{"compound": "monoclinic NaAgCdS2", "space_group": "P2/m", "method": "G0W0 from HSE06 with spin-orbit coupling", "inversion energy by G0W0 (negative if inverted) [eV]": 2.17, "margin of the class by G0W0 [eV]": 2.17}
{"compound": "monoclinic AgSbTe", "space_group": "C2/m", "method": "G0W0 from HSE06 with spin-orbit coupling", "inversion energy by G0W0 (negative if inverted) [eV]": 0.17, "margin of the class by G0W0 [eV]": 0.17}
{"compound": "trigonal Sr2Bi2Te5", "space_group": "P-3m1", "method": "G0W0 from HSE06 with spin-orbit coupling", "inversion energy by G0W0 (negative if inverted) [eV]": 0.30, "margin of the class by G0W0 [eV]": 0.30}
{"compound": "tetragonal ordered Mg0.2Hg0.8Te", "space_group": "I-4m2", "method": "G0W0 from HSE06 with spin-orbit coupling", "inversion energy by G0W0 (negative if inverted) [eV]": 0.40, "margin of the class by G0W0 [eV]": 0.40}